Simulation summary

## alpha-Al2O3 (R-3c), Ca on Al's site next to Hf on Al's site, in its lowest form at each charge
DFT-r2SCAN results
remark: the supercell may bias an open shell's anisotropy; not checked against measurements
lowest eigenvalue of the elastic dipole tensor in charge state +1, with the Fermi level at the VBM (positive for lattice expansion): 34.7 eV
elastic dipole tensor, middle principal component, q = +1, EF at VBM, positive if the defect expands the lattice: 35.2 eV
largest principal value of the elastic dipole tensor in charge state +1 with the Fermi level at the VBM (positive for lattice expansion): 38.8 eV